First-principles data

Calculations on Rb2KInH6 in Fm-3m with r2SCAN yield an avg. Bader vol. (Rb) of 29.3 Å3, an avg. Bader vol. (K) of 20.9 Å3, an avg. Bader vol. (In) of 17.5 Å3 and an avg. Bader vol. (H) of 14.0 Å3.

Calculations on YBiO3 in R-3 with r2SCAN yield an avg. Bader vol. (Y) of 13.1 Å3, an avg. Bader vol. (Bi) of 19.4 Å3 and an avg. Bader vol. (O) of 14.9 Å3.

Calculations on TiPdPtZn in I-4m2 with r2SCAN yield an avg. Bader vol. (Ti) of 9.4 Å3, an avg. Bader vol. (Pd) of 16.9 Å3, an avg. Bader vol. (Pt) of 20.4 Å3 and an avg. Bader vol. (Zn) of 11.7 Å3.

With r2SCAN+rVV10, we obtain for Ba4Tb2Cd3S10 in Cmc21 an avg. Bader vol. (Ba) of 26.1 Å3, an avg. Bader vol. (Tb) of 16.3 Å3, an avg. Bader vol. (Cd) of 19.1 Å3 and an avg. Bader vol. (S) of 30.1 Å3.

With r2SCAN, we obtain for Ca2Pd2Ge in Fdd2 an avg. Bader vol. (Ca) of 14.6 Å3, an avg. Bader vol. (Pd) of 26.3 Å3 and an avg. Bader vol. (Ge) of 25.4 Å3.

Calculations on BaLaPdS3 in Cmcm with r2SCAN+rVV10 yield an avg. Bader vol. (Ba) of 26.2 Å3, an avg. Bader vol. (La) of 20.3 Å3, an avg. Bader vol. (Pd) of 19.6 Å3 and an avg. Bader vol. (S) of 28.0 Å3.

Calculations on YScPdZn in P4mm with r2SCAN yield an avg. Bader vol. (Y) of 16.6 Å3, an avg. Bader vol. (Sc) of 11.6 Å3, an avg. Bader vol. (Pd) of 27.1 Å3 and an avg. Bader vol. (Zn) of 24.8 Å3.

Calculations on Co8Pd in I4/mmm with r2SCAN yield an avg. Bader vol. (Co) of 10.9 Å3 and an avg. Bader vol. (Pd) of 15.0 Å3.

Calculations on Cu5PtCl12 in C2/m with r2SCAN+U+rVV10 yield an avg. Bader vol. (Cu) of 11.5 Å3, an avg. Bader vol. (Pt) of 14.2 Å3 and an avg. Bader vol. (Cl) of 25.4 Å3.

Calculations on NiPtCu in P4/nmm with r2SCAN yield an avg. Bader vol. (Ni) of 10.3 Å3, an avg. Bader vol. (Pt) of 16.4 Å3 and an avg. Bader vol. (Cu) of 10.8 Å3.

With r2SCAN, we obtain for CoMn2Se4 in C2/m an avg. Bader vol. (Co) of 11.2 Å3, an avg. Bader vol. (Mn) of 11.1 Å3 and an avg. Bader vol. (Se) of 24.7 Å3.

With r2SCAN, we obtain for Sr4Au3Al in Pmm2 an avg. Bader vol. (Sr) of 22.3 Å3, an avg. Bader vol. (Au) of 40.6 Å3 and an avg. Bader vol. (Al) of 32.6 Å3.

With r2SCAN+rVV10, we obtain for Y5AlBi2 in Pbam an avg. Bader vol. (Y) of 20.6 Å3, an avg. Bader vol. (Al) of 39.3 Å3 and an avg. Bader vol. (Bi) of 44.0 Å3.

With r2SCAN+U, we obtain for BaMo2O2(P2O7)2 in P21/c an avg. Bader vol. (Ba) of 24.4 Å3, an avg. Bader vol. (Mo) of 9.7 Å3, an avg. Bader vol. (P) of 2.8 Å3 and an avg. Bader vol. (O) of 15.6 Å3.

With r2SCAN, we obtain for MgTi2Pt3 in P4/mmm an avg. Bader vol. (Mg) of 5.2 Å3, an avg. Bader vol. (Ti) of 9.7 Å3 and an avg. Bader vol. (Pt) of 22.7 Å3.

With r2SCAN+U+rVV10, we obtain for C4H12Mo5N2O16 in C2/c an avg. Bader vol. (N) of 10.2 Å3, an avg. Bader vol. (H) of 4.9 Å3, an avg. Bader vol. (Mo) of 9.3 Å3, an avg. Bader vol. (C) of 7.8 Å3 and an avg. Bader vol. (O) of 15.1 Å3.

With r2SCAN, we obtain for TaNb14In in P4/mmm an avg. Bader vol. (Ta) of 19.0 Å3, an avg. Bader vol. (Nb) of 17.9 Å3 and an avg. Bader vol. (In) of 21.7 Å3.

Calculations on MgPtF6 in R-3 with r2SCAN yield an avg. Bader vol. (Mg) of 4.5 Å3, an avg. Bader vol. (Pt) of 12.0 Å3 and an avg. Bader vol. (F) of 13.6 Å3.

With r2SCAN, we obtain for KSnO2 in P-1 an avg. Bader vol. (K) of 19.6 Å3, an avg. Bader vol. (Sn) of 18.8 Å3 and an avg. Bader vol. (O) of 15.9 Å3.

Calculations on CaCu3Ir4O12 in Im-3 with r2SCAN yield an avg. Bader vol. (Ca) of 11.0 Å3, an avg. Bader vol. (Cu) of 9.5 Å3, an avg. Bader vol. (Ir) of 12.0 Å3 and an avg. Bader vol. (O) of 10.0 Å3.

Calculations on C6H4Cl8N2P4 in P2_1/c with r2SCAN+rVV10 yield an avg. Bader vol. (C) of 10.6 Å3, an avg. Bader vol. (H) of 6.1 Å3, an avg. Bader vol. (P) of 15.7 Å3, an avg. Bader vol. (N) of 13.3 Å3 and an avg. Bader vol. (Cl) of 31.6 Å3.

Calculations on Sr3Au3Ge2 in Cmcm with r2SCAN yield an avg. Bader vol. (Sr) of 20.6 Å3, an avg. Bader vol. (Au) of 33.4 Å3 and an avg. Bader vol. (Ge) of 27.8 Å3.

Calculations on PaRuZn2 in P2_1/m with r2SCAN yield an avg. Bader vol. (Pa) of 20.9 Å3, an avg. Bader vol. (Ru) of 19.1 Å3 and an avg. Bader vol. (Zn) of 15.3 Å3.

With r2SCAN+rVV10, we obtain for C4H6N4O in P2_1/c an avg. Bader vol. (C) of 7.1 Å3, an avg. Bader vol. (H) of 3.3 Å3, an avg. Bader vol. (O) of 16.5 Å3 and an avg. Bader vol. (N) of 14.2 Å3.

Calculations on C2H10Co2F4N2O6P2 in C2/c with r2SCAN+rVV10 yield an avg. Bader vol. (F) of 15.6 Å3.

With r2SCAN, we obtain for Li3MnCr2Se6 in C2/m an avg. Bader vol. (Li) of 3.8 Å3, an avg. Bader vol. (Mn) of 11.2 Å3, an avg. Bader vol. (Cr) of 10.7 Å3 and an avg. Bader vol. (Se) of 30.1 Å3.

With r2SCAN+rVV10, we obtain for CsYbInTe3 in Cmcm an avg. Bader vol. (Cs) of 40.2 Å3, an avg. Bader vol. (Yb) of 17.9 Å3, an avg. Bader vol. (In) of 23.2 Å3 and an avg. Bader vol. (Te) of 49.4 Å3.

With r2SCAN+U+rVV10, we obtain for C10H20MnO12 in P-1 an avg. Bader vol. (Mn) of 10.3 Å3, an avg. Bader vol. (H) of 3.4 Å3, an avg. Bader vol. (C) of 8.4 Å3 and an avg. Bader vol. (O) of 16.6 Å3.

With r2SCAN, we obtain for LiPd2Tl in I4/mmm an avg. Bader vol. (Li) of 3.4 Å3, an avg. Bader vol. (Pd) of 20.3 Å3 and an avg. Bader vol. (Tl) of 20.5 Å3.

With r2SCAN, we obtain for SrLa2Ru in R-3m an avg. Bader vol. (Sr) of 51.0 Å3, an avg. Bader vol. (La) of 35.3 Å3 and an avg. Bader vol. (Ru) of 32.6 Å3.

With r2SCAN, we obtain for InGa6Al in Amm2 an avg. Bader vol. (In) of 22.2 Å3, an avg. Bader vol. (Ga) of 19.1 Å3 and an avg. Bader vol. (Al) of 15.2 Å3.

With r2SCAN+rVV10, we obtain for PdSnI4 in C2/c an avg. Bader vol. (Pd) of 21.9 Å3, an avg. Bader vol. (Sn) of 25.4 Å3 and an avg. Bader vol. (I) of 42.0 Å3.